First-principles data

CCSD(T)//ωB97X-D3(BJ) gives gaseous POCl2 (name: dichlorooxophosphorus) (remark: not checked against measurements) an ionisation energy (vertical) of 9.98 eV, an IP_ad of 8.84 eV, an electron affinity at the fixed neutral geometry of 2.65 eV, an adiabatic electron affinity EA_ad of 3.67 eV and a vertical photodetachment energy of the anion of 4.39 eV.